formula, system, theory, remark, σ_surf along the 7.13 Å cell vector (tension-positive convention) [N/m], "transverse surface stress (90° to the 7.13 Å cell axis, tensile > 0) [N/m]", surface shear stress magnitude along the 7.13 Å cell vector [N/m]
a free-standing (101) film of 6 cation layers cut from tetragonal (P42/nmc) HfO2, "indexed on a 3.6 × 3.6 × 5.2 Å cell, 1×2 cell, bare", r²SCAN+rVV10, not checked against measurements; it may have no barrier to the lower form; only metastable, 3.27, 4.76, 0.01